Simulation summary

## hexagonal AuCd5 (space group P-62m)
r2SCAN results
elongation of the equilibrium shape: 1
flatness of the equilibrium shape: 1.47
share of the equilibrium shape on its main form of face: 33 %
mean surface energy of the equilibrium shape: 0.53 J/m²
formation energy of a 5 nm particle: 0.009 eV per atom
sphericity of the equilibrium shape: 0.93

## tetragonal Sr8Sb4OF2 (space group I4/mmm), (1 1 2) facet
r2SCAN+rVV10 results
surface energy: 0.68 J/m²

## monoclinic La2Co (space group C2/m), He interstitial defect (He_{i})
r2SCAN+rVV10 results
binding energy of one added He atom: -0.91 eV
volume that one added He atom takes up: 16.1 Å³
change of the cell's net moment with one He atom added: 0.00 μB

## tetragonal AgHg2GaTe4 (space group I-4)
r2SCAN+rVV10 results
density: 6.98 g/cm³
energy above competing phases: 5 meV/atom
cohesive energy: 2.44 eV/atom

## SrTa2O6 (space group Pm-3)
G0W0 from r2SCAN results
theoretical band gap by G0W0: 3.95 eV
measured: SrTa2O6 (phase not stated): band gap 4.4 eV (powder)

## NiBi3 (space group Pnma), (001) surface, no spin
r2SCAN+rVV10 results
surface energy: 0.31 J/m²

## Zn2GeO4 (space group P4122), (112) surface
r2SCAN results
surface energy: 1.36 J/m²

## orthorhombic ZrNbO4F (space group P222_1)
r2SCANh results
formation energy: -3.37 eV per atom

## Sr3Al2O6 (space group R3c)
the study of doping limits (r2SCAN, against HSE06's band edges) results
p-type doping limit above the valence-band top: 1.62 eV

## triclinic CuNi7Ta16O48 (space group P-1)
HSE06 results
formation energy: -2.62 eV per atom

## monoclinic NbVSi4 (space group P2)
r2SCAN results
density: 5.21 g/cm³
energy above competing phases: 30 meV/atom
cohesive energy: 5.43 eV/atom
states at Fermi level: 0.44 per eV per atom

## ZnP4 (space group P41212)
r2SCAN+rVV10 results
formation energy: -0.15 eV per atom